Computed values

1. W3Ir (P63/mmc): r²SCAN density 19.92 g/cm³, energy above competing phases 324 meV/atom, cohesive energy 7.58 eV/atom, states at Fermi level 1.13 per eV per atom
2. Ca4DyO5 (I4/m): HSE density 4.88 g/cm³, energy above competing phases 98 meV/atom
3. Co5Be3GeSi (R3m): r²SCAN density 7.39 g/cm³, energy above competing phases 8 meV/atom, cohesive energy 4.68 eV/atom, states at Fermi level 0.23 per eV per atom
4. ReAsSe (Pmn21): r2SCAN+rVV10 density 10.64 g/cm³, energy above competing phases 96 meV/atom, cohesive energy 4.78 eV/atom, states at Fermi level 0.03 per eV per atom
5. KTaSe2 (P63/mmc): r2SCAN+rVV10 density 7.04 g/cm³, cohesive energy 4.77 eV/atom
6. NaMg2Bi2 (P-3m1): r2SCAN+rVV10 density 5.46 g/cm³, cohesive energy 2.29 eV/atom, states at Fermi level 0.629 per eV per atom
7. BaCaCd2Sn2P4 (R3m): r²SCAN density 5.03 g/cm³, energy above competing phases 29 meV/atom, cohesive energy 3.28 eV/atom
8. Tl2HgS2 (P-1): r2SCAN+rVV10 density 7.92 g/cm³, cohesive energy 2.63 eV/atom
9. Mg3Au4Zn (P4/mmm): r²SCAN density 11.31 g/cm³, energy above competing phases 4 meV/atom, cohesive energy 3.05 eV/atom, states at Fermi level 0.25 per eV per atom
10. FePtO3 (R-3): r2SCAN+U density 8.94 g/cm³
11. RbTlO2 (R-3m): r²SCAN density 7.93 g/cm³, energy above competing phases -64 meV/atom, cohesive energy 3.23 eV/atom
12. Ba2MgB2N4 (I-42d): GGA-PBEsol density 4.15 g/cm³, energy above competing phases 79 meV/atom
13. Ba2IrO3 (Immm): r²SCAN density 8.17 g/cm³, energy above competing phases 63 meV/atom, cohesive energy 5.41 eV/atom, states at Fermi level 0.27 per eV per atom
14. AgBiP2Se6 (R3): r²SCAN density 5.21 g/cm³, energy above competing phases -20 meV/atom, cohesive energy 2.96 eV/atom
15. W4Ni4BeB3 (Pm): r²SCAN density 13.47 g/cm³, energy above competing phases 40 meV/atom, cohesive energy 6.40 eV/atom, states at Fermi level 0.45 per eV per atom
16. Bi4Si3O12 (I-43d): r2SCAN+rVV10 density 6.87 g/cm³, energy above competing phases -18 meV/atom, cohesive energy 5.32 eV/atom [experiment: density = 6.6 g/cm³ (eulytite)]
17. RbK2Na6Bi3 (P-3m1): r2SCAN+rVV10 density 4.24 g/cm³, energy above competing phases 0 meV/atom, cohesive energy 1.95 eV/atom
18. ReCoB (Pnma), treated as non-magnetic: r²SCAN density 14.48 g/cm³, cohesive energy 6.37 eV/atom, states at Fermi level 0.62 per eV per atom
19. NiSiP (P213): r²SCAN density 4.67 g/cm³, energy above competing phases 269 meV/atom, cohesive energy 4.37 eV/atom, states at Fermi level 0.59 per eV per atom
20. CdInGeAsSeCl2 (P-3m1): r²SCAN density 4.54 g/cm³, energy above competing phases 33 meV/atom, cohesive energy 2.97 eV/atom
21. Cs2SnH2F4 (I4/mmm): r2SCAN+rVV10 density 4.22 g/cm³, energy above competing phases 58 meV/atom, cohesive energy 3.58 eV/atom
22. PbSb (P63/mmc): LDA density 9.08 g/cm³, energy above competing phases 90 meV/atom, states at Fermi level 0.58 per eV per atom
23. HfTi2TaN4 (P4/mmm): r²SCAN density 10.23 g/cm³, energy above competing phases 103 meV/atom, cohesive energy 7.04 eV/atom, states at Fermi level 0.41 per eV per atom
24. MnCoRuSb (F-43m): r²SCAN density 9.79 g/cm³, energy above competing phases 43 meV/atom, cohesive energy 4.38 eV/atom, states at Fermi level 0.32 per eV per atom